First-principles data

With HSE06, we obtain for Na on Al's site in wurtzite AlN (P63mc) (charge +1, spin 3/2, about C3v symmetry, nucleus: Na with 4 N at 2.19 to 2.22 Å, part of the defect, 2.19 Å from the atom with the most spin) (remark: the isotropic part lacks core polarization) a ²³Na HFC principal value Ai (smallest in magnitude) of -17.6 MHz, an intermediate-magnitude principal value of the ²³Na hyperfine tensor of -17.6 MHz and a principal component of the sodium-23 hyperfine interaction with the greatest magnitude of -25.3 MHz.